First-principles data

r²SCAN run on Mo₂Pd₃ (space group I4/mmm, no. 139) finished: plasma frequency ωp = 4.82 eV, rms Fermi velocity ⟨v_F²⟩^(1/2) = 3.69 ×10⁵ m/s, product of resistivity and mean free path = 9.15 ×10⁻¹⁶ Ω m², minimum plasma energy ħω_p = 4.63 eV, plasma frequency along the direction where it is highest = 4.91 eV, resistivity–mean free path product along the best axis = 8.72 ×10⁻¹⁶ Ω m²
r²SCAN+rVV10 run on Tl₂U₃S₈ (space group C2/m, no. 12) finished: plasma frequency ωp = 0.32 eV, rms Fermi velocity ⟨v_F²⟩^(1/2) = 1.46 ×10⁵ m/s, product of resistivity and mean free path = 774 ×10⁻¹⁶ Ω m², minimum plasma energy ħω_p = 0.05 eV, plasma frequency along the direction where it is highest = 0.54 eV, resistivity–mean free path product along the best axis = 277 ×10⁻¹⁶ Ω m²
r²SCAN+rVV10 run on InSn3Te4 (space group P4/mmm) finished: plasma frequency ωp = 2.58 eV, rms Fermi velocity ⟨v_F²⟩^(1/2) = 6.39 ×10⁵ m/s, product of resistivity and mean free path = 50.1 ×10⁻¹⁶ Ω m², minimum plasma energy ħω_p = 1.93 eV, plasma frequency along the direction where it is highest = 2.85 eV, resistivity–mean free path product along the best axis = 40.5 ×10⁻¹⁶ Ω m²
r²SCAN run on ScZrCoRh (space group F4̄3m, no. 216) finished: plasma frequency ωp = 4.07 eV, rms Fermi velocity ⟨v_F²⟩^(1/2) = 5.37 ×10⁵ m/s, product of resistivity and mean free path = 16.6 ×10⁻¹⁶ Ω m², current spin polarization = 88 %
r²SCAN run on Ca₃Au₂Si₄ (space group C2/m, no. 12) finished: plasma frequency ωp = 3.71 eV, rms Fermi velocity ⟨v_F²⟩^(1/2) = 5.69 ×10⁵ m/s, product of resistivity and mean free path = 22.1 ×10⁻¹⁶ Ω m², minimum plasma energy ħω_p = 2.07 eV, plasma frequency along the direction where it is highest = 4.90 eV, resistivity–mean free path product along the best axis = 13.5 ×10⁻¹⁶ Ω m²
r²SCAN run on CrMn₆P₄ (space group P6̄m2, no. 187) finished: plasma frequency ωp = 2.37 eV, rms Fermi velocity ⟨v_F²⟩^(1/2) = 2.80 ×10⁵ m/s, product of resistivity and mean free path = 27.4 ×10⁻¹⁶ Ω m², minimum plasma energy ħω_p = 2.29 eV, plasma frequency along the direction where it is highest = 2.53 eV, resistivity–mean free path product along the best axis = 21.7 ×10⁻¹⁶ Ω m²
r²SCAN run on Co2Ni5Rh (space group Pbam) finished: plasma frequency ωp = 4.99 eV, rms Fermi velocity ⟨v_F²⟩^(1/2) = 3.73 ×10⁵ m/s, product of resistivity and mean free path = 10.7 ×10⁻¹⁶ Ω m², minimum plasma energy ħω_p = 4.60 eV, plasma frequency along the direction where it is highest = 5.29 eV, resistivity–mean free path product along the best axis = 9.68 ×10⁻¹⁶ Ω m²
r²SCAN+rVV10 run on LaYAsSe (space group R3m) finished: plasma frequency ωp = 4.34 eV, rms Fermi velocity ⟨v_F²⟩^(1/2) = 7.19 ×10⁵ m/s, product of resistivity and mean free path = 19.5 ×10⁻¹⁶ Ω m², minimum plasma energy ħω_p = 4.29 eV, plasma frequency along the direction where it is highest = 4.45 eV, resistivity–mean free path product along the best axis = 18.1 ×10⁻¹⁶ Ω m²
r²SCAN run on Ca₂RhZn (space group P2₁/m, no. 11) finished: plasma frequency ωp = 3.54 eV, rms Fermi velocity ⟨v_F²⟩^(1/2) = 5.62 ×10⁵ m/s, product of resistivity and mean free path = 23.6 ×10⁻¹⁶ Ω m², minimum plasma energy ħω_p = 2.63 eV, plasma frequency along the direction where it is highest = 4.19 eV, resistivity–mean free path product along the best axis = 17.1 ×10⁻¹⁶ Ω m²
r²SCAN run on Ti₃CoBe₈ (space group R3m, no. 160) finished: plasma frequency ωp = 0.58 eV, rms Fermi velocity ⟨v_F²⟩^(1/2) = 1.94 ×10⁵ m/s, product of resistivity and mean free path = 316 ×10⁻¹⁶ Ω m², minimum plasma energy ħω_p = 0.46 eV, plasma frequency along the direction where it is highest = 0.75 eV, resistivity–mean free path product along the best axis = 204 ×10⁻¹⁶ Ω m²
r²SCAN run on LaPt₄Al₆ (space group P6̄m2, no. 187) finished: plasma frequency ωp = 4.70 eV, rms Fermi velocity ⟨v_F²⟩^(1/2) = 6.22 ×10⁵ m/s, product of resistivity and mean free path = 15.1 ×10⁻¹⁶ Ω m², minimum plasma energy ħω_p = 3.82 eV, plasma frequency along the direction where it is highest = 6.08 eV, resistivity–mean free path product along the best axis = 9.69 ×10⁻¹⁶ Ω m²
r²SCAN run on La4GaCBi (space group Cmcm) finished: plasma frequency ωp = 1.07 eV, rms Fermi velocity ⟨v_F²⟩^(1/2) = 2.20 ×10⁵ m/s, product of resistivity and mean free path = 102 ×10⁻¹⁶ Ω m², minimum plasma energy ħω_p = 0.99 eV, plasma frequency along the direction where it is highest = 1.20 eV, resistivity–mean free path product along the best axis = 81.9 ×10⁻¹⁶ Ω m²
r²SCAN run on MgAl2 (space group P63/mmc) finished: plasma frequency ωp = 6.13 eV, rms Fermi velocity ⟨v_F²⟩^(1/2) = 9.01 ×10⁵ m/s, product of resistivity and mean free path = 12.4 ×10⁻¹⁶ Ω m², minimum plasma energy ħω_p = 5.77 eV, plasma frequency along the direction where it is highest = 6.30 eV, resistivity–mean free path product along the best axis = 11.8 ×10⁻¹⁶ Ω m²
r²SCAN run on Ti₂ZnIn (space group I4/mmm, no. 139) finished: plasma frequency ωp = 3.62 eV, rms Fermi velocity ⟨v_F²⟩^(1/2) = 5.56 ×10⁵ m/s, product of resistivity and mean free path = 21.9 ×10⁻¹⁶ Ω m², minimum plasma energy ħω_p = 2.05 eV, plasma frequency along the direction where it is highest = 4.19 eV, resistivity–mean free path product along the best axis = 16.9 ×10⁻¹⁶ Ω m²
r²SCAN run on Mo₃Rh₅ (space group Cmmm, no. 65) finished: plasma frequency ωp = 4.84 eV, rms Fermi velocity ⟨v_F²⟩^(1/2) = 4.07 ×10⁵ m/s, product of resistivity and mean free path = 9.47 ×10⁻¹⁶ Ω m², minimum plasma energy ħω_p = 4.66 eV, plasma frequency along the direction where it is highest = 4.95 eV, resistivity–mean free path product along the best axis = 9.12 ×10⁻¹⁶ Ω m²
r²SCAN run on Ti₂Pd₂Zn₃ (space group C2/m, no. 12) finished: plasma frequency ωp = 2.52 eV, rms Fermi velocity ⟨v_F²⟩^(1/2) = 3.35 ×10⁵ m/s, product of resistivity and mean free path = 27.0 ×10⁻¹⁶ Ω m², minimum plasma energy ħω_p = 2.45 eV, plasma frequency along the direction where it is highest = 2.62 eV, resistivity–mean free path product along the best axis = 25.6 ×10⁻¹⁶ Ω m²
r²SCAN run on Mg2Pd9Te (space group P4/mmm) finished: plasma frequency ωp = 3.58 eV, rms Fermi velocity ⟨v_F²⟩^(1/2) = 3.00 ×10⁵ m/s, product of resistivity and mean free path = 14.5 ×10⁻¹⁶ Ω m², minimum plasma energy ħω_p = 3.45 eV, plasma frequency along the direction where it is highest = 3.64 eV, resistivity–mean free path product along the best axis = 14.4 ×10⁻¹⁶ Ω m²
r²SCAN run on Ba7Rh2Ag2 (space group P-1) finished: plasma frequency ωp = 1.65 eV, rms Fermi velocity ⟨v_F²⟩^(1/2) = 2.75 ×10⁵ m/s, product of resistivity and mean free path = 52.9 ×10⁻¹⁶ Ω m², minimum plasma energy ħω_p = 1.39 eV, plasma frequency along the direction where it is highest = 1.94 eV, resistivity–mean free path product along the best axis = 39.5 ×10⁻¹⁶ Ω m²
r²SCAN run on LiPuN₂ (space group I4₁/amd, no. 141) finished: plasma frequency ωp = 1.04 eV, rms Fermi velocity ⟨v_F²⟩^(1/2) = 1.41 ×10⁵ m/s, product of resistivity and mean free path = 71.2 ×10⁻¹⁶ Ω m², minimum plasma energy ħω_p = 0.97 eV, plasma frequency along the direction where it is highest = 1.07 eV, resistivity–mean free path product along the best axis = 66.8 ×10⁻¹⁶ Ω m²
r²SCAN run on Sc₃Pd₂Al₃Si (space group P6̄2m, no. 189) finished: plasma frequency ωp = 3.15 eV, rms Fermi velocity ⟨v_F²⟩^(1/2) = 4.61 ×10⁵ m/s, product of resistivity and mean free path = 24.1 ×10⁻¹⁶ Ω m², minimum plasma energy ħω_p = 2.61 eV, plasma frequency along the direction where it is highest = 4.03 eV, resistivity–mean free path product along the best axis = 16.3 ×10⁻¹⁶ Ω m²
r²SCAN+rVV10 run on As₂Te (space group P3̄m1, no. 164) finished: plasma frequency ωp = 1.48 eV, rms Fermi velocity ⟨v_F²⟩^(1/2) = 6.06 ×10⁵ m/s, product of resistivity and mean free path = 143 ×10⁻¹⁶ Ω m², minimum plasma energy ħω_p = 1.06 eV, plasma frequency along the direction where it is highest = 1.65 eV, resistivity–mean free path product along the best axis = 119 ×10⁻¹⁶ Ω m²
r²SCAN run on Nb4MnRu3 (space group P4/mmm) finished: plasma frequency ωp = 4.58 eV, rms Fermi velocity ⟨v_F²⟩^(1/2) = 4.16 ×10⁵ m/s, product of resistivity and mean free path = 11.1 ×10⁻¹⁶ Ω m², minimum plasma energy ħω_p = 2.97 eV, plasma frequency along the direction where it is highest = 5.20 eV, resistivity–mean free path product along the best axis = 8.64 ×10⁻¹⁶ Ω m²
r²SCAN run on Hf₄Ni₇Ge₆ (space group Im3̄m, no. 229) finished: plasma frequency ωp = 2.42 eV, rms Fermi velocity ⟨v_F²⟩^(1/2) = 2.13 ×10⁵ m/s, product of resistivity and mean free path = 20.0 ×10⁻¹⁶ Ω m², current spin polarization = 31 %
r²SCAN run on HfNiSb (space group F4̄3m, no. 216) finished: plasma frequency ωp = 4.91 eV, rms Fermi velocity ⟨v_F²⟩^(1/2) = 5.95 ×10⁵ m/s, product of resistivity and mean free path = 12.3 ×10⁻¹⁶ Ω m²
r²SCAN run on YSc₄ (space group I4/mmm, no. 139) finished: plasma frequency ωp = 2.46 eV, rms Fermi velocity ⟨v_F²⟩^(1/2) = 2.33 ×10⁵ m/s, product of resistivity and mean free path = 21.0 ×10⁻¹⁶ Ω m², minimum plasma energy ħω_p = 1.47 eV, plasma frequency along the direction where it is highest = 2.82 eV, resistivity–mean free path product along the best axis = 15.7 ×10⁻¹⁶ Ω m²
r²SCAN run on La₃Co₂Si₂N₃ (space group I4/mmm, no. 139) finished: plasma frequency ωp = 2.68 eV, rms Fermi velocity ⟨v_F²⟩^(1/2) = 3.61 ×10⁵ m/s, product of resistivity and mean free path = 26.8 ×10⁻¹⁶ Ω m², minimum plasma energy ħω_p = 1.78 eV, plasma frequency along the direction where it is highest = 3.03 eV, resistivity–mean free path product along the best axis = 20.7 ×10⁻¹⁶ Ω m²
r²SCAN run on Nb₄FeC₂ (space group Cmcm, no. 63) finished: plasma frequency ωp = 2.89 eV, rms Fermi velocity ⟨v_F²⟩^(1/2) = 3.17 ×10⁵ m/s, product of resistivity and mean free path = 20.6 ×10⁻¹⁶ Ω m², minimum plasma energy ħω_p = 2.53 eV, plasma frequency along the direction where it is highest = 3.24 eV, resistivity–mean free path product along the best axis = 16.6 ×10⁻¹⁶ Ω m²
r²SCAN run on Zr₄CuAl (space group P4/mcc, no. 124) finished: plasma frequency ωp = 2.84 eV, rms Fermi velocity ⟨v_F²⟩^(1/2) = 2.24 ×10⁵ m/s, product of resistivity and mean free path = 15.3 ×10⁻¹⁶ Ω m², minimum plasma energy ħω_p = 2.41 eV, plasma frequency along the direction where it is highest = 3.55 eV, resistivity–mean free path product along the best axis = 10.5 ×10⁻¹⁶ Ω m²
r²SCAN+rVV10 run on SrZnBi₂ (space group Pnma, no. 62) finished: plasma frequency ωp = 1.61 eV, rms Fermi velocity ⟨v_F²⟩^(1/2) = 5.39 ×10⁵ m/s, product of resistivity and mean free path = 128 ×10⁻¹⁶ Ω m², minimum plasma energy ħω_p = 0.65 eV, plasma frequency along the direction where it is highest = 2.31 eV, resistivity–mean free path product along the best axis = 72.8 ×10⁻¹⁶ Ω m²
r²SCAN run on Pt₂ZnAl₃ (space group Pmc2₁, no. 26) finished: plasma frequency ωp = 5.21 eV, rms Fermi velocity ⟨v_F²⟩^(1/2) = 9.71 ×10⁵ m/s, product of resistivity and mean free path = 18.3 ×10⁻¹⁶ Ω m², minimum plasma energy ħω_p = 4.13 eV, plasma frequency along the direction where it is highest = 6.84 eV, resistivity–mean free path product along the best axis = 11.3 ×10⁻¹⁶ Ω m²
r²SCAN run on Sm3GaC (space group Pm-3m) finished: plasma frequency ωp = 1.35 eV, rms Fermi velocity ⟨v_F²⟩^(1/2) = 2.70 ×10⁵ m/s, product of resistivity and mean free path = 77.0 ×10⁻¹⁶ Ω m²
r²SCAN run on AgZnSn (space group C2/m, no. 12) finished: plasma frequency ωp = 7.02 eV, rms Fermi velocity ⟨v_F²⟩^(1/2) = 11.7 ×10⁵ m/s, product of resistivity and mean free path = 12.3 ×10⁻¹⁶ Ω m², minimum plasma energy ħω_p = 5.83 eV, plasma frequency along the direction where it is highest = 7.98 eV, resistivity–mean free path product along the best axis = 9.90 ×10⁻¹⁶ Ω m²